First-principles data

crystal	case	method	remark	result
gaseous PH2Cl	name: chlorophosphine	ωB97M-V//ωB97X-D3(BJ)	-	P(3p) character of the attached electron's orbital at the anion's equilibrium geometry 69 %; Cl(3p) character of the attached electron's orbital at the anion's equilibrium geometry 27 %; √⟨r²⟩ of the excess-electron orbital at the anion's equilibrium structure 2.1 Å
aqueous Si(NHSiH3)2(OH)-OSiH3 + H3PO4 reaction (Si–O cleavage, silicon oxynitride cluster model)	3 additional explicit water molecules, 1 M etchant, associative mechanism	ωB97M-V/C-PCM//B3LYP-D4	this method missed its lab check	Gibbs free energy of activation ΔG‡ at 25 °C for the greatest climb from the reactants or any previously reached minimum 71.6 kJ/mol; log10(k_Eyring/s⁻¹) per bond at 25 °C with 1 mol/L etchant 0.3